Simulation summary

Formula	Case	Functional	Remark	Result
amorphous HfO2 with 6.7 F per nm²	ligand transfer F* + GaCl3 → Cl* + GaFCl2, which hands Cl to a top Hf atom (originally bonded to 5 F and 1 O), 1.19 nm² cell	RPBE//r2SCAN+rVV10	r2SCAN+rVV10 missed its lab check on barriers; a higher saddle may lie on the way; a lower path may exist; a more strongly bound state lies off this path; one patch of a glass that a learned potential made; the barrier may be largely the molecule's release from another site; the surface is metastable, as it has a lower form	overall energy barrier, desorption included (largest energy rise from any state to any later state) 0.89 eV
inward migration of F at the NiAl(100) surface with Al termination	adsorbed fluorine at 4.5 atoms per nm² (3 per cell), only the most loosely bound atom below the surface, moving from its most favorable site at most 2.15 Å deep to the most favorable one between 2.15 and 4.3 Å deep	rev-vdW-DF2	not checked against measurements; metastable, as a structure with another adatom moved lies lower	overall barrier height excluding zero-point energy 1.08 eV; zero-point energy (ZPE) contribution to the activation barrier -0.01 eV; ν0(300 °C) 3.6e+12 s⁻¹
silicon ingress at the stepped (321) face of molybdenum	1.8 Si atoms/nm², from the most stable surface site to the most stable site 2.15–4.3 Å below the surface	r2SCAN+rVV10 on rescaled rev-vdW-DF2 geometries	not checked against measurements; a whole plane shifted sideways, so it may depend on the slab's size; a lower route may have been missed; the saddle leads to a state with a displaced host atom	overall barrier height excluding zero-point energy 7.20 eV
diffusion of N toward the bulk at the Si/Ti-terminated TiSi(210) surface	axes b < c < a, the most weakly bound atom of an adsorbed layer of 5.1 N atoms/nm² (5 per cell), with the others left on the surface, from its most stable site up to 2.15 Å deep to that 2.15 to 4.3 Å deep	rev-vdW-DF2	not checked against measurements	overall barrier height excluding zero-point energy 1.77 eV; zero-point energy (ZPE) contribution to the activation barrier -0.01 eV; ν0(300 °C) 6.7e+12 s⁻¹
hydroxylated β-Ga2O3(010) surface (5.8 terminal OH nm⁻², 5.8 bridging OH nm⁻²)	reaction O-H* + ZrCl4 → O-ZrCl3* + HCl (first ligand exchange), 1.37 nm² supercell	RPBE//r2SCAN+rVV10	r2SCAN+rVV10 missed its lab check on barriers; other bonds change too; the path ends above the lowest product, and the step's own rise may be far lower	overall activation energy, largest rise from any state to a later one, with desorption included 1.11 eV
inward diffusion of N at the W(110) surface	the most weakly bound atom of an adsorbed layer of 10.5 N atoms/nm² (6 per cell), with the others left on the surface, from its most stable site on the surface to that up to 2.15 Å deep	RPBE on rescaled rev-vdW-DF2 geometries	not checked against measurements; the saddle leads to a state with another adatom moved	overall barrier height excluding zero-point energy 1.93 eV
outward hopping of atomic O at the Rh(111) facet	O adlayer at 14.2 at./nm² (8 at./cell), only the most weakly held atom starting below the surface, from its energetically preferred site within a depth of 2.15 Å to its preferred surface site	r2SCAN+rVV10 on rescaled rev-vdW-DF2 geometries	not checked against measurements; the slab may have a lower magnetic state; the saddle leads to a state with a displaced host atom	overall barrier height excluding zero-point energy 1.33 eV
amorphous AlOF	ligand transfer F* + Al(C2H5)3 → C2H5* + AlF(C2H5)2, which hands C2H5 to a top Al atom (originally bonded to 4 F and 2 O), 1.39 nm² supercell	RPBE//r2SCAN+rVV10	r2SCAN+rVV10 missed its lab check on barriers; a higher saddle may lie on the way; a lower path may exist; a more strongly bound state lies off this path; one site of one small amorphous model; the saddle may be that of another motion; the starting site has a lower form	overall energy barrier, desorption included (largest energy rise from any state to any later state) 1.85 eV
Ge(100)-(2×1), with one H on each dimer atom	reaction Ge-H* + Hf(NEtMe)4 → Ge-NEtMe* + HfH(NEtMe)3 (ligand's swap with surface hydrogen), 1.28 nm² cell	r2SCAN+rVV10	not checked against measurements	overall activation energy, largest rise from any state to a later one, with desorption included 1.64 eV
fluorinated wurtzite ZnO (10-10) surface with an F coverage of 11.9 nm⁻²	ligand transfer F* + BI3 → I* + BFI2, which hands I to a top Zn atom (originally bonded to 4 F and 1 O), 1.34 nm² supercell	RPBE//r2SCAN+rVV10	r2SCAN+rVV10 missed its lab check on barriers; a higher saddle may lie on the way; the product has a lower form; the surface is metastable, as it has a lower form	overall energy barrier, desorption included (largest energy rise from any state to any later state) 0.44 eV
inward diffusion of H at the Si-terminated Mo3Si(110) surface	the most weakly bound atom of an adsorbed layer of 10.3 H atoms/nm² (7 per cell), with the others left on the surface, from its most stable site up to 2.15 Å deep to that 2.15 to 4.3 Å deep	RPBE on rescaled rev-vdW-DF2 geometries	not checked against measurements	overall barrier height excluding zero-point energy 0.77 eV
outward diffusion of N at the Si/Ti-terminated Ti5Si3(0001) surface	the most weakly bound atom of an adsorbed layer of 10.4 N atoms/nm² (5 per cell), with the others left on the surface, from its most stable site up to 2.15 Å deep to that on the surface	r2SCAN+rVV10 on rescaled rev-vdW-DF2 geometries	not checked against measurements; the slab may have a lower magnetic state; metastable, as a structure with one of the layer's atoms under the surface lies lower; the highest saddle may be that of a move along the surface	overall barrier height excluding zero-point energy 3.39 eV
inward diffusion of O at the Si-terminated (021) face of the C49 phase of TiSi2	axes a < c < b, the most weakly bound atom of an adsorbed layer of 4.9 O atoms/nm² (4 per cell), with the others left on the surface, from its most stable site on the surface to that up to 2.37 Å deep	BEEF-vdW on rescaled rev-vdW-DF2 geometries	not checked against measurements; the real surface would probably be partly covered by its own adatoms	overall barrier height excluding zero-point energy 2.21 eV
bare (110) surface of rutile SnO2	etch step *OH + *OH → *O + H2O(g) (H2O forming from OH and a neighbouring OH; once the site has reacted with 2 HBr), cell area 1.29 nm²	rev-vdW-DF2//r2SCAN+rVV10	not checked against measurements; a higher saddle may lie on the way; includes a rearrangement after desorption; sensitive to the slab's thickness; the initial surface may have a lower form	overall activation energy (maximum energy rise from any state to any later state, desorption included) 2.18 eV
otherwise H-covered Si(110)	reaction SnH3* + H* → SnH2* + H2(g) (elimination from an adsorbed fragment; the group's H leaves with the other site's H) at two bonded surface atoms (Si-SnH3 and Si-H), 1.25 nm² cell	rev-vdW-DF2//r2SCAN+rVV10	not checked against measurements; the path ends above the lowest product, and the step's own rise may be far lower; the path's product lies well above the lowest	overall activation energy (maximum energy increase from any state to any later state, including desorption) 1.70 eV
inward diffusion of O at the Si-terminated hexagonal MoSi2(10-11) surface	the most weakly bound atom of an adsorbed layer of 5.6 O atoms/nm² (4 per cell), with the others left on the surface, from its most stable site on the surface to that up to 2.15 Å deep	rev-vdW-DF2	not checked against measurements; the saddle leads to a state with a displaced host atom	overall barrier height excluding zero-point energy 2.03 eV